Calculated properties

formula	symmetry	theory	result
Y3Ag4MnS8	C2/m	r2SCAN+SOC	m$_L$(Mn) with the spin axis along [1 0 0.86] -0.001 μ_B; m$_L$(Mn) with the spin axis along [0.03 0 1] 0.004 μ_B
orthorhombic SnCo$_2$La$_2$C	Immm	r2SCAN+SOC	orbital moment μ$_L$ of La for b-axis magnetisation -0.006 μ_B; orbital moment μ$_L$ of Sn for b-axis magnetisation 0.001 μ_B; lanthanum orbital moment m$_{orb}$ for S ∥ a -0.007 μ_B; tin orbital moment m$_{orb}$ for S ∥ a 0.003 μ_B
tetragonal Au$_6$CrMg	P4/mmm	r2SCAN+SOC	chromium orbital moment m$_{orb}$ for S ∥ a -0.026 μ_B
Mn2SbAs	P-6m2	r2SCAN+SOC	local orbital moment on Mn for spin quantisation along the c axis 0.020 μ_B; local orbital moment on Sb for spin quantisation along the c axis 0.016 μ_B; local orbital moment on As for spin quantisation along the c axis 0.009 μ_B; manganese orbital moment m$_{orb}$ for S ∥ a 0.031 μ_B; antimony orbital moment m$_{orb}$ for S ∥ a 0.017 μ_B; arsenic orbital moment m$_{orb}$ for S ∥ a 0.008 μ_B